First-principles data

We ran ωB97M(2)//PBE0-D3(BJ) on the gas-phase reaction VO(NH2)3 → VO(NH2)2 + NH2 (remark: not checked against measurements) and found that its bond dissociation enthalpy, ΔH_298 is 324.5 kJ/mol.
We ran PBE0-D3(BJ) on the gas-phase reaction ScCp2(nPr) → ScCp2 + nPr (remark: not checked against measurements) and found that its bond dissociation enthalpy, ΔH_298 is 239.0 kJ/mol and its reaction entropy at 298 K and 1 bar is 217 J/(mol K).
We ran ωB97M(2)//PBE0-D3(BJ) on the gas-phase reaction SeHMe → SeMe + H and found that its bond dissociation enthalpy, ΔH_298 is 315.5 kJ/mol.
We ran r2SCAN-D4//PBE0-D3(BJ) on the gas-phase reaction BiMe2Et → BiMe2 + Et (remark: not checked against measurements) and found that its bond dissociation enthalpy, ΔH_298 is 178.0 kJ/mol.
When the gas-phase reaction Zr(SiH3)(OMe)3 → Zr(OMe)3 + SiH3 is calculated with CCSD(T)//PBE0-D3(BJ) (remark: not checked against measurements), the bond dissociation enthalpy, ΔH_298 is 258.2 kJ/mol.
We ran CCSD(T)//PBE0-D3(BJ) on the gas-phase reaction BiH2Ph → BiH2 + Ph (remark: not checked against measurements) and found that its bond dissociation enthalpy, ΔH_298 is 244.7 kJ/mol.
When the gas-phase reaction Sb(OH) → Sb + OH is calculated with PBE0-D3(BJ) (remark: not checked against measurements), the bond dissociation enthalpy, ΔH_298 is 295.1 kJ/mol and the reaction entropy at 298 K and 1 bar is 101 J/(mol K).
When the gas-phase reaction BCl(OH)2 → BCl(OH) + OH is calculated with r2SCAN-D4//PBE0-D3(BJ) (remark: not checked against measurements), the bond dissociation enthalpy, ΔH_298 is 590.1 kJ/mol.
We ran ωB97M-V//PBE0-D3(BJ) on the gas-phase reaction Ir(iPr-amd)(chd) → Ir(chd) + iPr-amd (chd: 1,3-cyclohexadiene, iPr-amd: N,N'-diisopropylacetamidinato) (remark: not checked against measurements) and found that its bond dissociation enthalpy, ΔH_298 is 497.6 kJ/mol, its Gibbs energy change on reaction at 298 K and 1 bar is 434 kJ/mol, its Gibbs energy change on reaction at 500 K and 1 bar is 387 kJ/mol and its Gibbs energy change on reaction at 700 K and 1 bar is 341 kJ/mol.
We ran ωB97M-V//PBE0-D3(BJ) on the gas-phase reaction InH3(SMe2) → InH3 + Me2S (remark: this method missed its lab check) and found that its bond dissociation enthalpy, ΔH_298 is 64.2 kJ/mol, its Gibbs energy change on reaction at 298 K and 1 bar is 26 kJ/mol, its Gibbs energy change on reaction at 500 K and 1 bar is -1 kJ/mol and its Gibbs energy change on reaction at 700 K and 1 bar is -27 kJ/mol.
When the gas-phase reaction LaCl2(NH2) → LaCl2 + NH2 is calculated with ωB97M(2)//PBE0-D3(BJ) (remark: not checked against measurements), the bond dissociation enthalpy, ΔH_298 is 416.0 kJ/mol.
We ran r2SCAN-D4//PBE0-D3(BJ) on the gas-phase reaction BH2(CF3) → BH(CF3) + H (remark: not checked against measurements) and found that its bond dissociation enthalpy, ΔH_298 is 427.3 kJ/mol.
We ran PBE0-D3(BJ) on the gas-phase reaction ZnCl(OH) → Zn(OH) + Cl and found that its bond dissociation enthalpy, ΔH_298 is 431.0 kJ/mol and its reaction entropy at 298 K and 1 bar is 129 J/(mol K).
When the gas-phase reaction Mg(NEt2)2 → Mg(NEt2) + NEt2 is calculated with ωB97M-V//PBE0-D3(BJ) (remark: not checked against measurements), the bond dissociation enthalpy, ΔH_298 is 306.2 kJ/mol, the Gibbs energy change on reaction at 298 K and 1 bar is 253 kJ/mol, the Gibbs energy change on reaction at 500 K and 1 bar is 214 kJ/mol and the Gibbs energy change on reaction at 700 K and 1 bar is 175 kJ/mol.
When the gas-phase reaction IrCp(C2Me2)(CO) → IrCp(CO) + butyne (C2Me2: 2-butyne, butyne: 2-butyne) is calculated with CCSD(T)//PBE0-D3(BJ) (remark: not checked against measurements; a ground state's spin is unsure), the bond dissociation enthalpy, ΔH_298 is 245.9 kJ/mol.
We ran ωB97M-V//PBE0-D3(BJ) on the gas-phase reaction AsCl2(hmds) → AsCl2 + hmds (hmds: bis(trimethylsilyl)amido) (remark: not checked against measurements) and found that its bond dissociation enthalpy, ΔH_298 is 311.0 kJ/mol, its Gibbs energy change on reaction at 298 K and 1 bar is 245 kJ/mol, its Gibbs energy change on reaction at 500 K and 1 bar is 200 kJ/mol and its Gibbs energy change on reaction at 700 K and 1 bar is 157 kJ/mol.
When the gas-phase reaction BiH2Et → BiH2 + Et is calculated with CCSD(T)//PBE0-D3(BJ) (remark: not checked against measurements), the bond dissociation enthalpy, ΔH_298 is 194.5 kJ/mol.
We ran CCSD(T)//PBE0-D3(BJ) on the gas-phase reaction SnF4(py) → SnF4 + pyridine (py: pyridine) (remark: not checked against measurements) and found that its bond dissociation enthalpy, ΔH_298 is 125.1 kJ/mol.
We ran CCSD(T)//PBE0-D3(BJ) on the gas-phase reaction CuCp(vtms) → CuCp + SiMe3(vinyl) (vtms: vinyltrimethylsilane) and found that its bond dissociation enthalpy, ΔH_298 is 211.2 kJ/mol.
When the gas-phase reaction GaH3(SMe2) → GaH3 + Me2S is calculated with ωB97M(2)//PBE0-D3(BJ) (remark: this method missed its lab check), the bond dissociation enthalpy, ΔH_298 is 74.5 kJ/mol.
We ran ωB97M(2)//PBE0-D3(BJ) on the gas-phase reaction Zr(SiH3)(NMe2)3 → Zr(SiH3)(NMe2)2 + NMe2 (remark: not checked against measurements) and found that its bond dissociation enthalpy, ΔH_298 is 403.7 kJ/mol.
We ran ωB97M-V//PBE0-D3(BJ) on the gas-phase reaction Cu(thd) → Cu + thd (thd: 2,2,6,6-tetramethyl-3,5-heptanedionato) (remark: not checked against measurements) and found that its bond dissociation enthalpy, ΔH_298 is 339.3 kJ/mol, its Gibbs energy change on reaction at 298 K and 1 bar is 290 kJ/mol, its Gibbs energy change on reaction at 500 K and 1 bar is 256 kJ/mol and its Gibbs energy change on reaction at 700 K and 1 bar is 223 kJ/mol.
We ran PBE0-D3(BJ) on the gas-phase reaction AlMe3(NH3) → AlMe3 + NH3 (remark: this method missed its lab check) and found that its bond dissociation enthalpy, ΔH_298 is 98.3 kJ/mol and its reaction entropy at 298 K and 1 bar is 147 J/(mol K).
We ran ωB97M(2)//PBE0-D3(BJ) on the gas-phase reaction NbF4(OtBu) → NbF4 + OtBu (remark: not checked against measurements) and found that its bond dissociation enthalpy, ΔH_298 is 406.6 kJ/mol.